DD-PBE0 on HSE06 geometries gives the complex formed by substitutional Nb on the Hf site and substitutional Sr on the Hf site in m-hafnia (charge -2, spin 1/2, about C1 symmetry, nucleus: Hf with 7 O at 2.05 to 2.24 Å, 3.39 Å from the atom with the most spin) (remark: hardly checked against measurements for such a metal; the isotropic part lacks core polarization) a ¹⁷⁷Hf Fermi contact hyperfine interaction of 15.7 MHz and an axial part (A∥ − A_iso)/2 of the ¹⁷⁷Hf hyperfine tensor of 0.33 MHz.